First-principles data

LuScGe2 (lutetium scandium germanide) [Pm] / r2SCAN / density 7.566 g/cm³ / mean distance to the nearest neighbour 2.727 Å / mean distance from Sc to its 7 nearest neighbours 2.908 Å / mean distance from Lu to its 7 nearest neighbours 2.910 Å
CsTl2NbTe4 (cesium thallium niobium telluride) [I-42m], (0 0 1) facet, 9.0 Å thick / LDA / ionization energy 5.36 eV
Sc8Se6Te3S3 [P2/m] / rev-vdW-DF2 / hole mass (harmonic mean over directions) 0.302 m_e / energy of mixing from Sc4Se3Te3 and Sc4Se3S3 in the R-3m structure 21.07 meV/atom
Cu3AsS4 [P-43m], P_As, sublattice concentration 1/4 / r2SCAN / lattice constant a 5.233 Å / mean distance from the doped site to its 4 nearest neighbours 2.109 Å / change in volume per atom -1.317 %
2H-MoSSe [P63mc], sheet, 4 layers / r2SCAN+D3(BJ) / cleavage energy 0.54 J/m2
AgNCO [P21/m], atomically thin sheet, layer number N = 1 / GAM / ionization energy 7.22 eV
NpAsTe [P4/nmm], (100) surface, 6.1 Å film / PBEsol / net magnetic moment 1.13 μB/atom
zinc tungstate [P2/c], Mo_W, sublattice concentration 1/4 / HSE06 / theoretical widest gap near the Fermi level 4.209 eV / theoretical gap between filled and empty levels 4.209 eV
V2Fe3Pt3 intermetallic [Pmmm], neutral Va_Fe (site 3 of 3), 32 atoms per supercell / PBEsol+DMFT / largest lasting moment of a d shell in the paramagnet 1.713 μB / largest instantaneous moment of a d shell 2.363 μB
BaMgPt2In [I-4m2], Ge substituting for In, 1 in 5 / HSE12 / density of states within about 0.4 eV of the Fermi level 0.382 states/eV per atom
scheelite-type SrMoO4 [I41/a], Y substituting for Mo, 25% Y / HISS (remark: doubtful: the cell isn't fully relaxed) / theoretical widest gap near the Fermi level 1.459 eV / theoretical gap between filled and empty levels 1.155 eV / net spin moment of the cell 3 μB / largest spin moment on one atom 0.885 μB
Mg3MoN4 (magnesium molybdenum nitride) [C2/m], (1 1 0) facet, 11.2 Å thick / HSE06 / electron affinity 2.34 eV
LaPd2Rh2Hg intermetallic [Imm2] / r2SCAN / density 11.45 g/cm³ / mean distance to the nearest neighbour 2.805 Å / lattice constant a 5.303 Å / lattice constant b 5.380 Å / lattice constant c 7.711 Å / mean distance from Pd to its 6 nearest neighbours 2.696 Å
In2Al3P3As2 [Imm2] / r2SCAN / theoretical band gap 1.66 eV
TiMo2TaSi4 (titanium molybdenum tantalum silicide) [Pmm2] / HISS / density of states within about 0.4 eV of the Fermi level 0.332 states/eV per atom
CoPdNi14 intermetallic [Amm2] / PBEsol / density of states within about 0.4 eV of the Fermi level 1.490 states/eV per atom / spin polarisation near the Fermi level -68.07 % / largest spin moment on one atom 1.796 μB
Sc4Au2AgGa intermetallic [R-3m], neutral Ga_Ag, 32 atoms per supercell / rev-vdW-DF2 / density of states within about 0.4 eV of the Fermi level 0.895 states/eV per atom
Sc2ZnN (scandium zinc nitride) [Cmcm], (0 0 1) facet, 13.3 Å thick / HSE12s / theoretical band gap 0.00 eV
nickel monosilicide [Pmmn], Pd_Ni, sublattice concentration 1/16 / PET-OMat-S (machine-learned potential) (remark: doubtful: it relaxed to a cell whose proportions differ from the given one's by over 8%) / substitution energy 0.25 eV
V5Cu intermetallic [C2/m], Zn_Cu, sublattice concentration 1/4 / r2SCAN+SOC / density of states within about 0.4 eV of the Fermi level 1.110 states/eV per atom
ZrSe2I2, atomically thin sheet / HSEsol / electron affinity 4.29 eV
ordered YP0.8Sb0.2 [R-3m], (11-20) facet, 4.0 Å thick / r2SCAN / ionization energy 4.38 eV
AlB2-type VB2 [P6/mmm], Ga substituting for B, 1 in 16 / N12 / substitution energy 4.33 eV
Au3Cu13 [Amm2], Ag substituting for Au (next to 2 Au and 10 Cu), 1 in 6 / PET-OMAD-S (machine-learned potential) / substitution energy 0.36 eV